First-principles data

[r²SCAN] amorphous InGaZnO4, Zn atom (bonded to 4 O; 3.99 Å from the defect) at an O vacancy (charge +2; the missing O was bonded to 1 Ga and 2 Zn; nearest metals Zn at 2.0 Å, Zn at 2.0 Å, Ga at 2.6 Å, Ga at 2.9 Å and In at 3.7 Å) (remark: such values missed their lab check; a learned potential made the glass; includes a lasting rearrangement of the glass): C_Q(⁶⁷Zn) = -16.5 MHz, asymmetry parameter of the nuclear quadrupole interaction = 0.89